Compound	Space group	Theory	Result	measured
Ni6Sc3Ge2	Im-3m	r2SCAN	shear modulus 75.1 GPa; Young's modulus 191 GPa; Poisson ratio 0.27; density 6.82 g/cm³; hydrostatic bulk modulus 138 GPa; universal anisotropy index 0.49	-
AgAsSe2	R-3m	HSE06	computed least direct gap 1.23 eV; computed band gap with spin-orbit coupling 0.37 eV	AgAsSe2 (rocksalt (B1), Fm-3m): band gap 0.9 eV
filled skutterudite Ru4ThP12	-	r2SCAN	mean electron effective mass 1.10 electron masses	-
RbFrSO4	P3m1	r²SCAN shifted to the HSE06 gap	onset of direct absorption at 1 per μm 7.97 eV; computed onset above band gap 1.61 eV; onset of direct absorption at 10 per μm 8.25 eV; direct absorption at 589 nm 0.00 per μm; efficiency of an ideal solar cell 0.5 μm thick by direct absorption 0.0 %	-
CoSO4	Cmcm	r²SCAN+U	mean Bader basin volume (Co) 9.3 Å³; mean Bader basin volume (S) 3.5 Å³; mean Bader basin volume (O) 13.6 Å³	-
Er2ZnS2O14Te2	P-1	r2SCAN	distance to the next valence band 0.37 eV	-
Fr5HF4	I4/m	r²SCAN+rVV10	electron mass (in the ab plane) 0.79 m_e; electron mass (along c) 0.41 m_e	-
CoMn3Ta2	R-3m	r2SCAN	plasma frequency 3.26 eV; rms Fermi velocity 3.49 ×10⁵ m/s; resistivity times mean free path 17.1 ×10⁻¹⁶ Ω m²; lowest plasma frequency 3.05 eV; highest plasma frequency 3.64 eV; resistivity times mean free path along best axis 14.0 ×10⁻¹⁶ Ω m²	-
Sn4P3O12	P63	r2SCAN	mean Bader basin volume (Sn) 22.5 Å³; mean Bader basin volume (P) 2.8 Å³; mean Bader basin volume (O) 15.2 Å³	-
Sn4Ga2Sr	Cmmm	r2SCAN	interband ε2 (0.5 eV) 52; interband ε2 (0.75 eV) 50; interband ε2 (1 eV) 41; interband ε2 (1.25 eV) 41; interband ε2 (1.5 eV) 39; interband ε2 (2 eV) 29	-
SrTaO3	Imma	r2SCAN	states at Fermi level with spin-orbit coupling 0.23 per eV per atom	-
Zn2Pt2ScSr	P-3m1	r2SCAN	quadrupole coupling size (Sc) 6.66 MHz; highest NQR line (Sc) 1.43 MHz; field gradient Vzz (Zn) 6.34 ×10²¹ V/m²; field gradient's asymmetry (Zn) 0.00; quadrupole coupling size (Zn) 18.7 MHz; highest NQR line (Zn) 5.61 MHz	-